DFT results

Formula; Space group; Case; Functional; Remark; Result
gaseous BCl2I⁻; -; doublet, anion of: dichloroiodoborane; ωB97X-D3(BJ); -; "distance between the central B atom and a coordinating Cl atom 1.833 angstrom; r(B-I) 2.244 angstrom; Cl-B-Cl bond angle 113 degrees; ∠Cl–B–I 112 degrees"
interstitial F at the coincidence interface of tetragonal MoSi2(110) with N-terminated TiN(111); -; one solute atom per 0.71 nm², matched at 4:9 surface cells, rotated by 0.1°, TiN strained by 0.9% and 0.6%; r²SCAN; "not checked against measurements; an idealized interface, with no sites tried inside the TiN; the fracture surfaces are metastable"; interstitial-solute segregation energy to the TiN fracture surface from bulk MoSi2 (negative for favorable segregation) -6.37 eV
CrB-type CaSi; -; -; HSE06; not checked against measurements; "areal ballistic conductance for transport normal to the (111) plane 0.256 ×10¹⁵ S/m²; orientation-averaged ballistic conductance per unit area 0.228 ×10¹⁵ S/m²"
TiSi2; Fddd; (001) stacking fault, fault vector 1/4[110], cell axes ordered b < a < c; r²SCAN; this method missed its lab check; planar fault energy 186 mJ/m²
CoSi2; Fm-3m; Mo incorporated on the Co sublattice (MoCo), element-rich limits at μi = μi(pure element) or where a vacancy formation energy reaches zero, other compounds neglected; RPBE on r²SCAN geometries; not checked against measurements; "solution energy of Mo under Co-rich conditions, relative to bulk Mo 2.52 eV; solution energy of Mo under Si-rich conditions, relative to bulk Mo 1.29 eV"
a-HfO2 with a surface OH coverage of 6.7 per nm²; -; reaction HCOOH → O2CH* + H* (by O-H scission), cell footprint 1.19 nm²; ωB97M-V//r²SCAN+rVV10; "r2SCAN+rVV10 missed its lab check on barriers; one patch of a glass that a learned potential made; the saddle may be that of another motion"; "ΔE‡ (from the adsorbed state) 0.44 eV; ETS relative to the separated reactants -0.75 eV"
p(2×2)-O/Ir(111) (0.25 ML, fcc hollow); -; Ti atom (bonded to 4 Cl, and to O of the surface) of intact adsorbed TiCl4, areal coverage of 0.98 per square nanometer; r²SCAN ΔSCF on r²SCAN+rVV10 geometries; "not checked against measurements; less sure for a transition metal in a compound"; "EB(Ti 2p3/2) + Φ(adsorbate-free surface) − EB(Ti 2p3/2 of Ti bonded to 4 Cl in gas-phase TiCl4) -3.45 eV; initial-state (IS) shift of the Ti 2p3/2 core-electron binding energy from that of Ti attached to 4 Cl in gaseous TiCl4, corrected by adding the adsorbate-free surface's work function 0.02 eV; core-hole screening part of ΔEB(Ti 2p3/2) relative to Ti coordinated by 4 Cl in TiCl4(g), with the adsorbate-free work function Φ added -3.47 eV"
the product complex of the gas-phase abstraction RuCl4 + H → RuCl3 + HCl; -; doublet; PBE0-D3(BJ)//ωB97X-D3(BJ); "not checked against measurements; a ground state's spin is unsure; spin-contaminated"; H − H(separated reactants) at 298 K -182.9 kJ/mol
zinc-blende GaP; F-43m; Ru incorporated on the Ga sublattice (RuGa), net spin moment: 2 μB for charge -1, 3 μB for charge -2; r²SCAN; "the spin is unsure; such values missed their lab check"; "structural relaxation energy of the q = -1 state from the atomic positions of the q = -2 state 0.16 eV; electron–phonon coupling strength (Huang–Rhys factor) in charge state -1, from the geometry of charge state -2 7.6; effective phonon energy ħΩ in charge state -1, along the -1/-2 configuration coordinate 18 meV; structural relaxation energy of the q = -2 state from the atomic positions of the q = -1 state 0.15 eV; electron–phonon coupling strength (Huang–Rhys factor) in charge state -2, from the geometry of charge state -1 7.4; effective phonon energy ħΩ in charge state -2, along the -1/-2 configuration coordinate 18 meV"
a-InGaO (In:Ga = 1:2); -; O atom (bonded to 2 In and 1 Ga at 1.83 to 2.13 Å), sample 1, generated by quenching, no defect introduced; LAK on r²SCAN geometries; "such values missed their lab check; a learned potential made the glass"; ¹⁷O QCC (C_Q) 5.50 MHz
gaseous AlH2Cl; -; name: chlorodihydridoaluminium; r²SCAN-D4//ωB97X-D3(BJ); -; AIE 10.50 eV
amorphous Si3N4 with surface densities of 4.3 NH2 and 4.3 NH per nm²; -; Mo(CO)6 adsorbed, cell footprint 1.16 nm²; optB88-vdW//r²SCAN+rVV10; "not checked against measurements; one patch of a glass that a learned potential made; the slab has a lower form"; adsorption energy of the intact molecule, negative when bound -0.62 eV